| Crystal | Space group | Case | Theory | Remark | Result |
|---|---|---|---|---|---|
| α-cristobalite SiO2(101) with 4.9 single silanols per nm² | - | band of the Hf-N stretch of N bonded to two C and Hf (mixed with the rock of CH3 bonded to C; the highest in wavenumber of 3 such; one mode per cell) at the reacting site after the step O-H* + Hf(NEtMe)4 → O-Hf(NEtMe)3* + HNEtMe, 1.6 nm² cell | r2SCAN+rVV10 | such values missed their lab check in r2SCAN+rVV10; the product may have lower forms | harmonic normal-mode frequency 570 cm^-1; harmonic frequency of the deuterated isotopologue (D replacing H) 495 cm^-1 |
| adsorbate-free (-111) face of monoclinic-phase HfO2 | - | band of the symmetric Hf-O stretch of O bonded to two Hf (one mode per cell) at the reacting site after the step HfCl3* → HfCl2* + Cl* (earlier: HfCl4 dissociates at its bond to Cl), 1.3 nm² cell | r2SCAN+rVV10 | such values missed their lab check in r2SCAN+rVV10; the product may have lower forms | harmonic normal-mode frequency 498 cm^-1 |
| amorphous InGaZnO4 with 6.9 OH per nm² | - | band of the O-H stretch of OH bonded to Ga and In (one mode per cell) at the reacting site before the step O-H* + SiH3(NiPr2) → O-SiH3* + HNiPr2, 1.2 nm² cell | r2SCAN+rVV10 | such values missed their lab check in r2SCAN+rVV10; one small patch, and a learned potential made the glass | harmonic normal-mode frequency 3772 cm^-1; Morse-corrected vibrational frequency 3586 cm^-1; harmonic frequency of the deuterated isotopologue (D replacing H) 2746 cm^-1 |
| C-type Y2O3 | - | vacancy–N defect pair (V(Y)–N(O)), charge +4, C1 symmetry, local vibrational mode: the 5th highest of 6, mostly of atoms other than the defect's N | r2SCAN meta-GGA | its lab check passed, but had no case like this | mode frequency (harmonic) 729 cm^-1; harmonic frequency ω with nitrogen-15 substituted for the defect's nitrogen-14 atom 727 cm^-1 |
| Rh(111) with no preadsorbed species | - | band of the antisymmetric C-H stretch of CH3 bonded to three Rh (2 modes per cell) at the reacting site after the step InMe3 → InMe2* + Me*, 1.0 nm² cell | rev-vdW-DF2 | such values missed their lab check in r2SCAN+rVV10; the product may have lower forms | intensity-weighted band centre (harmonic) 2758 cm^-1 |
| HfZrO4 | #7 | Si–Mg defect pair (Si(Hf)–Mg(Hf)), polar orthorhombic phase, Hf and Zr in alternate (001) planes, charge -2, C1 symmetry, local vibrational mode: the highest of 3, mainly a stretch of O-Si | RPBE at r2SCAN's lattice | its lab check passed, but had no case like this | mode frequency (harmonic) 989 cm^-1 |
| Mo(110) with no preadsorbed species | - | band of the C-C stretch of CH3 bonded to C (mixed with the rock of CH3 bonded to C; symmetric N-C stretch of CH bonded to two C and N; the highest in wavenumber of 3 such; one mode per cell) at the reacting site after the step SiH3(NiPr2) → SiH3* + NiPr2*, 1.1 nm² cell | DFT (PBEsol) | such values missed their lab check in r2SCAN+rVV10; the product may have lower forms | harmonic normal-mode frequency 909 cm^-1 |
| zinc-blende ZnSe | F-43m | Li on Zn's site next to a vacancy of Zn, charge -1, Cs symmetry, local vibrational mode: the highest of 2 | HSE06 at r2SCAN's lattice | - | ω_harm (64-site cell, 1 k-point) 409 cm^-1 |
| Ir(111) with no preadsorbed species | - | band of the rock of CH3 bonded to N (the 2nd highest in wavenumber of 3 such; one mode per cell) at the reacting site before the step NMe2* + H* → HNMe2 (earlier: HNMe2 dissociates at a bond to H), 1.0 nm² cell | rev-vdW-DF2 | such values missed their lab check in r2SCAN+rVV10 | harmonic normal-mode frequency 1095 cm^-1 |
| 4H-SiC(0001), with one OH on each top Si atom | - | band of the bend of OH bonded to Si (mixed with the Si-O stretch of OH bonded to Si; motion of the slab's own bonds; 7 modes per cell) at the reacting site after the step O-H* + HfCl4 → O-HfCl3* + HCl, 1.0 nm² cell | rev-vdW-DF2 | an idealized termination; the product may have lower forms | intensity-weighted band centre (harmonic) 971 cm^-1 |
| β-Si3N4(0001) surface terminated with 6.0 NH2 and 6.0 NH per nm² | - | band of the N-H stretch of weakly hydrogen-bonded NH bonded to two Si (2 modes per cell) at the reacting site before the step N-H* + B2H6 → N-B2H5* + H2, 1.5 nm² cell | rev-vdW-DF2 | such values missed their lab check in r2SCAN+rVV10 | intensity-weighted band centre (harmonic) 3260 cm^-1 |
| bixbyite In2O3 | Ia-3 | N on O's site next to Zr on In's site, charge 0, C1 symmetry, local vibrational mode: the only one | HSE06 at r2SCAN's lattice | its lab check passed, but had no case like this | mode frequency (harmonic) 711 cm^-1 |